| formula | space group | theory | remark | net spin moment [μ_B/atom] |
|---|---|---|---|---|
| alpha-vanadium(IV) oxide sulfate | - | r2SCAN+rVV10 | - | 0.14 |
| KMn2AsS | #107 | DFT-r2SCAN | - | 0.00 |
| Li2Fe3SbO8 | #9 | r2SCAN+U | the magnetic order is undecided | 0.36 |
| Ba2IrH2 | I4/mmm | r2SCAN+D3 | - | 0.00 |